Calculated properties

heavily iodine-doped SnO2 (P42/mnm) with 1.04% oxygen-site substitution (5.7×10²⁰ cm⁻³), periodic charge-neutral dopants, lattice of the undoped crystal from r2SCAN, site point group m, no spin-orbit coupling
functional: TASK on r²SCAN geometries
remark: not checked against measurements; another form is close in energy, and other methods may prefer it
calculated average energy of the dopant-induced band in the gap above E_v: 0.14 eV
calculated in-gap impurity band minimum (energy above the VBM): 0.05 eV
calculated maximum energy of the in-gap impurity band (IB), referenced to E_v: 0.30 eV
occupied fraction of the impurity-derived gap states: 100 %
fraction of the in-gap impurity band localized on I: 26 %
weight of the in-gap impurity band on the neighbors of I: 4 %

amorphous In-Zn oxide (In:Zn = 2:1), O atom (neighbours Zn at 1.99 Å (which has 4 O), In at 2.09 Å (6 O), In at 2.11 Å (4 O), In at 2.22 Å (6 O); 3.51 Å from the defect) at an O vacancy (charge 0; the missing O was bonded to 3 In; nearest metals In at 1.7 Å, In at 2.1 Å, In at 3.4 Å, In at 3.6 Å and In at 3.8 Å), 1 eV broadening, energy scale calibrated to ZnO's measured peak
functional: r²SCAN with a full core hole
remark: such values missed their lab check; a learned potential made the glass; it may ionize in a larger cell
rising-edge energy at 0.25 Mb in the O K-edge absorption spectrum: 532.20 eV
E_centroid (O K-edge XAS, 528–548 eV): 538.63 eV
X-ray absorption peak energy E_p (O K edge, 1st of 4 peaks): 535.4 eV
energy of the 2nd of 4 maxima in the oxygen K-edge X-ray absorption spectrum: 539.5 eV
energy of the 3rd of 4 absorption maxima at the oxygen K edge: 541.7 eV
X-ray absorption peak energy E_p (O K edge, 4th of 4 peaks): 544.7 eV

interstitial O in amorphous Ga-Zn-O with an Ga/Zn atomic ratio of 1/2, at a site where it rests at charge 0 as a peroxide ion, with O bonded to Zn at 1.97 Å, Ga at 2.21 Å, Zn at 2.24 Å, and O bonded to Zn at 1.93 Å, Zn at 2.00 Å
functional: HISS
remark: a learned potential made the glass; not checked against measurements, and a related check on crystals missed; a single hole may be bound too weakly; one site in one model; includes a lasting rearrangement of the glass; a lower form of another sort isn't counted
effective U of the defect: -1.41 eV

F_O in a-InGaZnO4 (cooling rate 3 K/ps), O site, original bond lengths Ga–O 1.85 Å, Zn–O 1.97 and 2.14 Å, In–O 2.21 Å
functional: HSE06
remark: a learned potential made the glass; not checked against measurements; one site in one model
Fermi level, counted upwards from the conduction band minimum, at which the ion takes two electrons and parts into a neutral O vacancy and a distant ion (charge +1): 0.72 eV